Task: estimate the HSE06 result for As on O's site in monoclinic HfO2 (P21/c) (on the O site with 3 Hf neighbours at a mean 2.08 Å, net spin 0 μB at charge +5 and 1 μB at charge +4, in a metastable form at charge +4) (remark: it has rearranged away from the named sites; one charge is never the lowest (negative U); such values missed their lab check).
Answer: relaxation energy in charge state +5, from the equilibrium geometry of charge state +4 2.29 eV, dimensionless Huang–Rhys coupling constant S for the defect relaxing in charge state +5 from its charge +4 geometry 55, effective phonon energy ħΩ in charge state +5, along the +5/+4 configuration coordinate 39 meV, relaxation energy in charge state +4, from the equilibrium geometry of charge state +5 1.11 eV, dimensionless Huang–Rhys coupling constant S for the defect relaxing in charge state +4 from its charge +5 geometry 52 and effective phonon energy ħΩ in charge state +4, along the +5/+4 configuration coordinate 17 meV